First-principles data

detailed balance with unit sticking on r2SCAN+rVV10//rev-vdW-DF2 run on Ni(iPr-dad)2 adsorbed on Al-terminated NiAl(100), iPr-dad: 1,4-diisopropyl-1,4-diazabutadiene (remark: the same calculation in rev-vdW-DF2 missed its lab check on binding energies) finished: log10 of the desorption rate constant in s⁻¹ (200 °C) = -17.4, log10 of the desorption rate constant in s⁻¹ (300 °C) = -10.8, log10 of the desorption rate constant in s⁻¹ (400 °C) = -6.2